At the PET-OMat-S (machine-learned potential) level, Fe9Zn2Cd (space group Cmmm) (remark: doubtful: the cell and its end members may not have kept one structure) shows an energy of mixing from Fe3Zn and Fe3Cd in the P4/mmm structure of 33.19 meV/atom.